Computed values

r²SCAN run on NbRh3 (P63/mmc) (remark: not checked against measurements) finished: spin-summed Fermi surface area = 33.2 Å⁻², average Fermi velocity = 5.50 ×10⁵ m/s, density of states at the Fermi level = 0.588 states/(eV atom)
r2SCAN + spin-orbit coupling run on L12 Ir3Zr (Pm-3m, #221) (remark: not checked against measurements) finished: spin-summed Fermi surface area = 34.6 Å⁻², average Fermi velocity = 5.72 ×10⁵ m/s, density of states at the Fermi level = 0.659 states/(eV atom)
r²SCAN run on C14 Laves phase Os2Lu (remark: not checked against measurements) finished: spin-summed Fermi surface area = 28.9 Å⁻², average Fermi velocity = 3.52 ×10⁵ m/s, density of states at the Fermi level = 1.01 states/(eV atom)
GGA-PBEsol run on LiRhAl2 (Fm-3m) (remark: not checked against measurements) finished: spin-summed Fermi surface area = 36.7 Å⁻², average Fermi velocity = 8.79 ×10⁵ m/s, density of states at the Fermi level = 0.366 states/(eV atom)
LAK run on ZnAg2Mg (Fm-3m, #225) (remark: not checked against measurements) finished: spin-summed Fermi surface area = 34.8 Å⁻², average Fermi velocity = 14.5 ×10⁵ m/s, density of states at the Fermi level = 0.250 states/(eV atom)
GGA-PBEsol run on CaAl4 (I4/mmm, #139) (remark: not checked against measurements) finished: spin-summed Fermi surface area = 17.8 Å⁻², average Fermi velocity = 7.84 ×10⁵ m/s, density of states at the Fermi level = 0.332 states/(eV atom)
r2SCAN + spin-orbit coupling run on metallic rhodium (Fm-3m, #225) (remark: not checked against measurements) finished: spin-summed Fermi surface area = 92.3 Å⁻², average Fermi velocity = 6.77 ×10⁵ m/s, density of states at the Fermi level = 1.22 states/(eV atom)
r2SCAN (VASP) run on Heusler AlZrPd2 (Fm-3m, #225) (remark: not checked against measurements; the lattice has imaginary phonons at 295 K in one or more functionals) finished: spin-summed Fermi surface area = 27.3 Å⁻², average Fermi velocity = 4.82 ×10⁵ m/s, density of states at the Fermi level = 0.634 states/(eV atom)
r²SCAN run on D022 tantalum trialuminide, D0_22 structure (remark: not checked against measurements) finished: spin-summed Fermi surface area = 5.21 Å⁻², average Fermi velocity = 4.58 ×10⁵ m/s, density of states at the Fermi level = 0.180 states/(eV atom)
r2SCAN (VASP) run on PtLi2 (P6/mmm, #191) (remark: not checked against measurements; the lattice has imaginary phonons at 295 K in one or more functionals) finished: spin-summed Fermi surface area = 22.9 Å⁻², average Fermi velocity = 9.68 ×10⁵ m/s, density of states at the Fermi level = 0.217 states/(eV atom)
TASK run on CoSn-type PbRh (remark: not checked against measurements; the lattice has imaginary phonons at 295 K in one or more functionals) finished: spin-summed Fermi surface area = 19.2 Å⁻², average Fermi velocity = 8.87 ×10⁵ m/s, density of states at the Fermi level = 0.301 states/(eV atom)
GGA-PBEsol run on B2 NiAl (Pm-3m) (remark: not checked against measurements) finished: spin-summed Fermi surface area = 42.2 Å⁻², average Fermi velocity = 7.73 ×10⁵ m/s, density of states at the Fermi level = 0.405 states/(eV atom)
LAK run on Pd2YSi2 (I4/mmm, #139) (remark: not checked against measurements) finished: spin-summed Fermi surface area = 27.1 Å⁻², average Fermi velocity = 7.22 ×10⁵ m/s, density of states at the Fermi level = 0.410 states/(eV atom)
TASK run on Ni2ScSi2 (I4/mmm, #139) (remark: not checked against measurements) finished: spin-summed Fermi surface area = 33.3 Å⁻², average Fermi velocity = 5.20 ×10⁵ m/s, density of states at the Fermi level = 0.628 states/(eV atom)
RPBE run on dihafnium silicide (I4/mcm, #140) (remark: not checked against measurements) finished: spin-summed Fermi surface area = 15.6 Å⁻², average Fermi velocity = 4.91 ×10⁵ m/s, density of states at the Fermi level = 0.466 states/(eV atom)
GGA-PBEsol run on InAgLi2 (F-43m, #216) (remark: not checked against measurements) finished: spin-summed Fermi surface area = 31.9 Å⁻², average Fermi velocity = 10.9 ×10⁵ m/s, density of states at the Fermi level = 0.320 states/(eV atom)
RPBE run on beta-PbLi (Pm-3m, #221) (remark: not checked against measurements; the lattice has imaginary phonons at 295 K in one or more functionals) finished: spin-summed Fermi surface area = 34.2 Å⁻², average Fermi velocity = 14.0 ×10⁵ m/s, density of states at the Fermi level = 0.369 states/(eV atom)
HSE run on RhSi (Pnma) (remark: not checked against measurements) finished: spin-summed Fermi surface area = 9.21 Å⁻², average Fermi velocity = 4.67 ×10⁵ m/s, density of states at the Fermi level = 0.181 states/(eV atom)
RPBE run on WAlB (Cmcm) (remark: not checked against measurements) finished: spin-summed Fermi surface area = 13.5 Å⁻², average Fermi velocity = 5.38 ×10⁵ m/s, density of states at the Fermi level = 0.201 states/(eV atom)
GGA-PBEsol run on CsCl-type AlSc (remark: not checked against measurements) finished: spin-summed Fermi surface area = 15.4 Å⁻², average Fermi velocity = 4.97 ×10⁵ m/s, density of states at the Fermi level = 0.379 states/(eV atom)
TASK run on Cu2LiSi (Fm-3m, #225) (remark: not checked against measurements) finished: spin-summed Fermi surface area = 33.2 Å⁻², average Fermi velocity = 11.7 ×10⁵ m/s, density of states at the Fermi level = 0.207 states/(eV atom)
GGA-PBEsol run on tetragonal tungsten silicide (remark: not checked against measurements) finished: spin-summed Fermi surface area = 6.57 Å⁻², average Fermi velocity = 7.43 ×10⁵ m/s, density of states at the Fermi level = 0.0747 states/(eV atom)
HSE run on orthorhombic Ni3Sb, in the setting with a < b (remark: not checked against measurements; this method has a lower state, which isn't used) finished: spin-summed Fermi surface area = 36.1 Å⁻², average Fermi velocity = 6.84 ×10⁵ m/s, density of states at the Fermi level = 0.458 states/(eV atom)
HSE run on elemental tantalum (Im-3m, #229) (remark: not checked against measurements) finished: spin-summed Fermi surface area = 68.5 Å⁻², average Fermi velocity = 7.82 ×10⁵ m/s, density of states at the Fermi level = 1.03 states/(eV atom)